ZrHf2TiO8 [C222] was studied in PBE+U, where its enthalpy of mixing ΔH$_{mix}$ from the C222 end members ZrTi$_{3}$O$_{8}$ and ZrHf$_{3}$O$_{8}$ equals 8.399 meV/atom.